Simulation summary

formula & space group & system & method & remark & result \\
\hline
ZrSe2 (zirconium diselenide) & P-3m1, #164 & - & PBE+D3(BJ) & - & min. optical phonon freq. at Γ (imag. as negative) 111.7 cm-1 \\
B1 indium nitride & - & - & DFT-PBEsol & doubtful & mean nearest-neighbor separation 2.320 Å; In-site bond length averaged over the 6 nearest neighbours 2.320 Å \\
MgHfSi & P6_3/mmc, #194 & - & WC & - & formation energy -0.19 eV atom⁻¹ \\
cubic tungsten(VI) oxide & - & -3% (110) biaxial strain & DFT-PBE & without LO-TO splitting & highest phonon wavenumber at q = 0 (without LO–TO splitting) 692 cm-1 \\
Ta2VC3 & Immm & - & DFT (LDA) & - & average volume per atom 10.1 Å³/atom \\
Sr3SnTi2O9 & Cmmm, #65 & +2.4% (001) biaxial strain, out-of-plane dimension fixed & DFT-PBEsol & - & E_strain 16.77 meV atom⁻¹; mean in-plane normal stress in the tension-positive convention 8.851 GPa \\
NaLaHf2O6 & I-42m, #121 & - & MACE-MPA-0+D3(BJ) (machine-learned potential) & - & formation energy -3.50 eV atom⁻¹ \\
HSnPO3 & - & two-dimensional (2D) nanosheet, uniaxial strain ε_yy = +1.5%, y in-plane and ⊥ shortest lattice vector & HSE06@PBE & - & theoretical energy gap 5.26 eV \\